DFT results

pristine Pt(111), surface Pt atom (bonded to 9 Pt, and to Cl of the adsorbate; level with the adsorbate-free surface's top heavy atom; one of 3 alike) beside the adsorbed product of the step MoO2Cl2 → MoO2Cl* + Cl*, surface coverage 0.94 nm⁻²
functional: RPBE ΔSCF on r²SCAN+rVV10 geometries
remark: its lab check passed, but had no case like this; the program warned about the relaxation's electronic state; the product may have lower forms
BE(Pt 4f7/2) relative to the Fermi edge with single-line experimental calibration: 70.93 eV
Pt 4f7/2 relative binding energy (substrate line set to zero): -0.13 eV